First-principles data

r2SCAN+rVV10 and r2SCAN predicts that Ba2MgAsP (space group Cmc21) has a single-crystal elastic constant C44 of 20.7 GPa, a single-crystal elastic constant C55 of 32.8 GPa and a single-crystal elastic constant C66 of 30.4 GPa.